compound, space group, system, method, remark, result
tetragonal SrTiO3, I4/mcm, "Re on Ti's site, charge 0, spin 3/2, about C4h symmetry, nucleus: Ti with 6 O at 1.93 to 1.96 Å, 3.92 Å from the atom with the most spin, mean of 6 alike", DD-PBE0 on HSE06 geometries, "hardly checked against measurements for such a metal; much of the isotropic part may be the PAW potential's error; some of the distortion may be the host's own; the orbital term is left out, and may be large", isotropic ⁴⁷Ti hyperfine coupling a 1.26 MHz
"Hf0.5Zr0.5O2 (polar orthorhombic, No. 29) doped with Sc on 6.25% of cation sites and H on 3.12% of anion sites", -, "stress-free, one quasi-random Hf15Zr15Sc2O62H2 cell, uniform polarization reversal through the tetragonal structure", DFT (LDA), not checked against measurements, "switching barrier 52.6 meV per formula unit; energy of the reversed state relative to the start, with the dopants left in place 7.4 meV per formula unit; spontaneous polarization (half the charge switched along c) 53.8 μC/cm²"
"aluminum and tantalum co-doped o-Hf0.5Zr0.5O2 (Pbcn), dopant contents 6.25% Al and 6.25% Ta of cation sites", -, "clamped to the polar phase's (001) plane at 0% biaxial strain, in its own lowest orientation, one quasi-random Hf14Zr14Al2Ta2O64 cell", DFT-r2SCAN, not checked against measurements, shortest edge of the pseudocubic cell 5.010 Å; middle edge of the pseudocubic cell 5.274 Å; longest edge of the pseudocubic cell 5.585 Å
SiH2I2* → SiHI2* + H* over Ni/Si-terminated NiSi(111) carrying 1.9 dmap/nm², -, "1.54 nm² cell, dmap: 1-dimethylamino-2-propoxide", harmonic transition-state theory on RPBE//rev-vdW-DF2, "the layer has a lower arrangement that the search missed; the reactant is unbound in this method, so this means little", log10 of the forward rate constant in s⁻¹ (200 °C) 11.7; log10 of the forward rate constant in s⁻¹ (300 °C) 12.0; log10 of the forward rate constant in s⁻¹ (400 °C) 12.1
"fluorinated rutile SnO2(110), with 9.3 F per nm²", -, "reaction Sn* + 4 F* + SiBr4(g) → Sn vacancy + SnF3Br(g) + SiFBr3(g) at a top Sn atom (originally bonded to 5 O and 1 F), 1.29 nm² cell", HSE06-D3(BJ)//r2SCAN+rVV10, r2SCAN+rVV10 missed its lab check on which materials etch; sensitive to the slab's thickness, overall reaction energy per atom removed 4.62 eV
pristine (111) facet of Ag, -, "ordered monolayer of the carboxylic acid C13H23F3O2 (R-COOH → RCOO* + ½ H2, R = 12,12,12-trifluorododecyl), 3.47 molecules per nm², 1 per cell", optB88-vdW on rev-vdW-DF2 geometries, not checked against measurements; noisy by about 0.05 eV, work function of the uncoated surface 4.82 eV
Y diffusion along the Σ11 (113)[1-10] symmetric tilt grain boundary in fcc Rh, -, -, DFT-PBEsol, the same calculation in r2SCAN missed its lab check, "activation energy including any defect formation (along [1-10]) 2.74 eV; activation energy including any defect formation (along [33-2]) 3.34 eV; activation energy in the easiest direction minus the bulk's -0.73 eV; activation energy in the easiest direction minus the bulk's, plus the segregation energy -1.36 eV"
one F atom on free-standing graphene with a divacancy whose 4 rim atoms each carry one H, -, -, RPBE-D3(0) on r2SCAN+rVV10 geometries, barely checked against measurements, "binding energy (at its deepest site, against the free atom, positive if bound) 2.49 eV; energy relative to ½ F2 (at its deepest site) -1.51 eV; energy relative to an adatom on the pristine sheet (at its deepest site) -0.96 eV"
4H-SiC, -, "C-Cl pair (CSi–ClC), 4H polytype, charge +2, spin 1/2, on the hexagonal site of Si and the quasi-cubic site of C, about Cs symmetry, nucleus: Si with 4 C at 1.87 to 1.92 Å, 2.8 Å from the atom with the most spin, mean of 2 alike", r2SCAN on HSE06 geometries, -, net spin on the atom (in its Voronoi cell) 0.010 electrons
Si, "Fd-3m, #227", "Cd substituting for Si at the 30° Shockley partial, Burgers vector 1/6⟨112⟩, line along ⟨110⟩, glide plane (111), core structure: glide set, with its core atoms paired along the line, one defect per 15.4 Å of line", DFT-r2SCAN, -, "distance from Cd to its nearest atom (in the bulk, charge -1) 2.48 Å; Löwdin charge of Cd (in the bulk, charge -1) 1.28 e; Hirshfeld moment of Cd (in the bulk, charge -1) 0.14 μB"
"Ge-substituted InSb (F-43m, 6.25% Ge occupancy on the Sb site, 9.0×10²⁰ cm⁻³)", -, "periodic array of neutral dopants, at the undoped r2SCAN+rVV10 lattice, no spin-orbit coupling", TASK on r2SCAN geometries, not checked against measurements, number of free holes per dopant 1
AlN, -, "B-Si pair (BAl–SiAl), charge 0, spin 1/2, about C1 symmetry, nucleus: N with 1 B at 1.59 Å and 3 Al at 1.90 to 1.92 Å, 1.59 Å from the atom with the most spin", DFT-HSE06, -, isotropic ¹⁴N hyperfine coupling a 14.1 MHz; axial ¹⁴N hyperfine coupling b (A∥ = a + 2b) 1.98 MHz; quadrupole coupling eQVzz/h of ¹⁴N 1.41 MHz; field-gradient asymmetry η 0.12; net spin on the atom (in its Voronoi cell) 0.046 electrons; net s spin on the atom (in its PAW sphere) 0.004 electrons